Computed values

| Compound | Space group | Case | Functional | Remark | Result |
|---|---|---|---|---|---|
| monoclinic Rb3GaO3 | C2/m, no. 12 | - | GGA-PBE | doubtful: it includes the strain energy of another functional's geometry | ΔH_f -1.48 eV atom⁻¹ |
| orthorhombic SnSi2O6 | C222, no. 21 | - | HSEsol | - | calculated direct band gap 5.078 eV |
| In5GaN6 | Cm | -0.8% uniaxial strain along [001] | LDA | - | E_strain 0.493 meV/atom; uniaxial tensile stress (negative in compression) -1.198 GPa |
| orthorhombic NbRu3O8 | Cmmm, no. 65 | -1% biaxial strain in the (100) plane | GGA-PBE | - | a-axis lattice constant 6.715 angstrom; unit cell dimension b 6.718 angstrom; lattice constant c 5.763 angstrom; crystal density 6.695 g/cc; average distance from each atom to its closest neighbor 1.964 angstrom; shortest O–neighbor distance in the first coordination shell 1.896 angstrom |
| orthorhombic TaMoN2 | Imm2, no. 44 | +2.4% uniaxial strain along [010] | GGA-PBEsol | - | cell volume per atom 10.3 Å³/atom |
| monoclinic GeZr2TiO8 | C2/m, no. 12 | - | GGA-PBEsol | - | crystal density 5.272 g/cc; average distance from each atom to its closest neighbor 1.951 angstrom; a-axis lattice constant 9.355 angstrom; unit cell dimension b 6.199 angstrom; lattice constant c 4.682 angstrom; β angle of the conventional unit cell 90.89 deg |
| rhombohedral SnPbGe2 | R3m, no. 160 | +0.5% uniaxial strain along [0001] | RPBE | - | D(E) averaged from about 0.2 eV below to about 0.2 eV above E_F 0.145 states/eV per atom; E_strain 0.178 meV/atom; uniaxial tensile stress (negative in compression) 0.314 GPa |
| trigonal CsLi3O2 | P-3m1, no. 164 | - | HSE06 | - | calculated E_g 3.31 eV |